DFT results

Crystal  Symmetry  Method  ε′(633 nm)  Imaginary part of the dielectric function at 633 nm
Au2RuY5  Pbam  r2SCAN  -0.71  15
SbTe5Y6  C2/m  r2SCAN+rVV10  0.24  2.6